Simulation summary

- monoclinic CsNaMgO2(110) slab (space group No. 15), 10.0 Å film: DFT-LDA (remark: doubtful: it includes the strain energy of another functional's geometry) surface energy 0.5 J m-2
- tetragonal VWSi4(110) slab (space group No. 123), 9.0 Å film: r2SCAN meta-GGA surface energy 2.3 J m-2
- LaAg5Zn7 (space group C2), (100) surface, 9.1 Å film: DFT-LDA (remark: doubtful: it includes the strain energy of another functional's geometry) surface energy 1.3 J m-2
- monoclinic MgSnFeF6(100) slab (space group No. 5), 7.9 Å film: HSE12s (remark: doubtful: it includes the strain energy of another functional's geometry) surface energy 0.3 J m-2